Calculated properties

Q: What does r²SCAN give for tetragonal CaCu₄Si₂ [I4/mcm, no. 140]?
A: The plasma frequency is 5.20 eV, the root mean square (RMS) electron velocity on the Fermi surface is 7.62 ×10⁵ m/s, the λ × ρ0 is 14.7 ×10⁻¹⁶ Ω m², the plasma frequency along the direction where it is lowest is 5.00 eV, the largest principal plasma frequency is 5.56 eV and the ρλ along the most favorable axis is 12.6 ×10⁻¹⁶ Ω m².